Simulation summary

crystal	symmetry	system	functional	remark	result
low-density a-InGaZnO₄ (5.53 g/cm³) with interstitial H	-	mean over samples	r²SCAN + transition-state theory	a learned potential made the glass; the activation energy is too high, to judge by measurements	log10 of the defect diffusion coefficient in cm²/s for charge state +1 at 100 °C -18.8; log10 of the defect diffusion coefficient in cm²/s for charge state +1 at 200 °C -15.2; log10 of the defect diffusion coefficient in cm²/s for charge state +1 at 300 °C -12.9; log10 of the defect diffusion coefficient in cm²/s for charge state +1 at 400 °C -11.2
4H-SiC with SiO₂ films on its polar faces (model 4)	-	C atom (bonded to 1 C at 1.57 Å and 3 Si at 1.94 to 1.95 Å; 1.7 Å from the defect's centre; 3.2 Å into the 4H-SiC from the interface at the C face (000-1) of 4H-SiC) at a Si vacancy (charge +1; spin moment 1 μB; 3.9 Å into the 4H-SiC from the interface at the C face (000-1) of 4H-SiC) in a stack	r²SCAN ΔSCF on HSE06 geometries	atoms' shifts narrowly missed their lab check; one small model of the interface; the mean of any spin-split line; atoms move off their sites	XPS binding-energy shift of C 1s from the same atom's defect-free value 1.05 eV
HfCp(NMe2)3 adsorbed on bare θ-TaN(0001), ending in Ta	-	coverage 1.12 per nm², intact	vdW-DF2	the surface is metastable, as it has a lower form	minimum N-Ta distance between adsorbate N and surface Ta 2.41 Å
(101) surface of α-cristobalite SiO₂ with 4.9 Q³ silanols/nm²	-	band of the antisymmetric In-C stretch of CH3 bonded to In (one mode per cell) at the reacting site after the step O-H* + InMe3 → O-InMe2* + CH4, 1.6 nm² cell	PBEsol	the product may have lower forms	⟨d⟩ of the stretching bonds 2.128 Å
Y3Ir	Pnma	r2SCAN structure, axes c < a < b	r2SCAN	-	⟨vF⟩ 1.94 ×10⁵ m/s
a-In–Ga–Zn–O with cation ratio In:Ga:Zn = 5:1:3	-	In atom (bonded to 6 O; 3.95 Å from the defect) at an O vacancy (charge 0; the missing O was bonded to 3 In and 1 Zn; nearest metals Zn at 1.6 Å, In at 2.0 Å, In at 2.2 Å, In at 2.4 Å and In at 3.6 Å)	r2SCAN	such values missed their lab check, which had only other elements; a learned potential made the glass; it may ionize in a larger cell	C_Q (e²qQ/h) of ¹¹⁵In 200 MHz; EFG tensor asymmetry 0.77
second intermediate in the aqueous cleavage of the B-O bond of B(OH)2-OSi(OH)3 (a cluster model of borosilicate glass) by water (helped by H3PO4)	-	3 further explicit waters, etchant at 1 mol/L, associative path; at this point: adduct	ωB97M-V/SMD//B3LYP-D4	-	Wiberg bond index of the B–O bond to the leaving group 0.54; intrinsic atomic orbital (IAO) charge on the B center 0.90 e; IAO partial charge of the leaving oxygen atom -0.78 e
H-covered diamond(001)-2×1	-	reaction H* + H* → H2(g) (recombinative desorption) at the two atoms of one dimer (C-H and C-H), 1.01 nm² cell	HSE06-D3(BJ)//r²SCAN+rVV10	r2SCAN+rVV10 missed its lab check on barriers; a spin crossing wasn't calculated; its electronic state is in doubt; the saddle may be that of another motion	activation energy barrier (Ea) 4.63 eV; activation energy of the reverse reaction starting from the adsorbed products 0.73 eV; energetic span of the reaction path, desorption included (largest rise from any state to a later one) 4.70 eV
SiH₃SiH₂ adsorbed on Mo(110) with an Br precoverage of 5.3 nm⁻²	-	1.12 nm² cell	RPBE//rev-vdW-DF2	the same calculation in rev-vdW-DF2 missed its lab check on clean surfaces; the layer rearranges into a higher form than its reference, and a lower one may exist; an adsorbed state may be short-lived	formation energy ΔEf with respect to gaseous SiH₄ and H₂ -0.71 eV; weakening of adsorption relative to the clean surface (positive if weaker) 0.89 eV
formation of P(O)(OH)₂(OGe(OH)₃) and SiH₃(OH) from H₃PO₄ and Ge(OH)₃(OSiH₃) in water	-	undissociated molecules at 1 mol/L in pure water, no explicit solvent	ωB97M-V/SMD//B3LYP-D4	checked against only a few measurements	G(products) − G(reactants) at 25 °C 6.5 kJ mol⁻¹; electronic energy of reaction -1.8 kJ mol⁻¹
ZnSe (zinc monoselenide)	F-43m, cubic	decohesion between adjacent (110) planes, cut between atomic planes 2.00 Å apart, with Zn and Se outermost on both sides	r2SCAN	-	broken-bond density 8.8 per nm²; longitudinal elastic constant normal to the plane 113 GPa
aqueous [SnF(OH)3]²⁻	-	seesaw, singlet	B3LYP-D4/C-PCM with no outer waters	-	r(O–H) for the most positive H 0.971 Å; vibrational ZPE 96.6 kJ mol⁻¹; coordination number of tin 4
tetragonal (P42/nmc) phase of Hf₀.₅Zr₀.₅O₂ doped with Ba on 6.25% of cation sites, with 3.12% of the O sites vacant for charge compensation	-	stress-free, one quasi-random Hf15Zr15Ba2O62 cell	r²SCAN+rVV10	the tetragonal cell is distorted, and is tetragonal only on average	effective CN of Ba 7.3; mean bond length of barium atoms 2.602 Å; effective CN of Hf 6.6; mean bond length of hafnium atoms 2.131 Å; effective CN of Zr 6.7; mean bond length of zirconium atoms 2.155 Å
sinoite (disilicon dinitride oxide)	-	point defect F_O, charge -1, atom: Si with 1 F at 1.77 Å, 3 N at 1.79 to 1.94 Å and 1 Si at 2.46 Å, 1.2 Å from the defect	PBEsol ΔSCF on r²SCAN geometries	such values missed their lab check; the frozen core may make Si's shifts 10 to 20% too large	change in silicon 2p binding energy from its perfect-crystal value -1.14 eV
Si (elemental silicon)	-	Sn_Si-Feᵢ complex, charge +1, spin 3/2, about C2v symmetry, nucleus: Si with 4 Si at 2.35 to 2.36 Å, 4.77 Å from the atom with the most spin, mean of 2 alike	r²SCAN on HSE06 geometries	-	atomic spin population (Voronoi partitioning) 0.000 electrons
aqueous species Zn(CHN₄)(H₂O)₅⁺	-	octahedral, singlet, ligand bound by 1 ring N; ligand, in any protonation state: tetrazolate	B3LYP-D4/C-PCM with no outer waters	-	Zn–N_ring bond distance 2.064 Å; shortest bond distance between zinc and an aqua ligand 2.135 Å; length of the longest zinc–water bond 2.179 Å